the Rh-Cu-Zn compound RhCuZn2 in No. 225 was studied in r²SCAN, where its mean Bader charge (Rh) equals -0.69 e, its mean Bader charge (Cu) equals 0.01 e and its mean Bader charge (Zn) equals 0.34 e. BaAu2O2 (barium gold oxide) in No. 141 was studied in r²SCAN, where its mean electron effective mass equals 0.36 m_e.